{"compound": "ScGaO3", "space_group": "P63cm", "method": "MACE-MPA-0 (machine-learned potential)", "volume [Å³/atom]": 11.2}
{"compound": "AlIr2Ta2Sb", "space_group": "Fdd2", "method": "HSE06", "calculated widest gap near the Fermi level [eV]": 1.239, "calculated gap between filled and empty levels [eV]": 1.239}
{"compound": "Al8Mo2Ti", "space_group": "Cm", "system": "Ta_Ti defect, 1 out of 5", "method": "r2SCAN", "lattice constant a [Å]": 9.242, "lattice constant b [Å]": 3.707, "lattice constant c [Å]": 9.953, "mean distance from the doped site to its 12 nearest neighbours [Å]": 2.803, "change in volume per atom [%]": 0.142}
{"compound": "LiNaTe", "space_group": "P4/nmm", "system": "(100) facet, 13.4-Å-thick slab", "method": "HSE06", "ionization energy [eV]": 5.06}